DFT results

| compound | functional | result |
|---|---|---|
| reaction Mo(N(CH3)2)2* + H* → Mo(N(CH3)2)* + HN(CH3)2* on Mo(111) | rev-vdW-DF2 | length of the breaking Mo-N bond in the transition state 3.58 Å; d(N–H) at the transition state for the incipient bond 1.44 Å; imaginary frequency of the transition state (magnitude, rigid slab) 1147 cm-1; net Bader charge of the adsorbate at the transition state -0.68 e; ZPE correction to E_a,fwd -0.07 eV |
| Mo((CH3)3CN)(NH2)* dissociation to Mo(NH2)* + (CH3)3CN* on β-Mo2N(001) (Mo/N-terminated) | rev-vdW-DF2 | length of the breaking Mo-N bond in the transition state 2.84 Å; imaginary frequency of the transition state (magnitude, rigid slab) 76 cm-1; net Bader charge of the adsorbate at the transition state -0.90 e; ZPE correction to E_a,fwd -0.03 eV |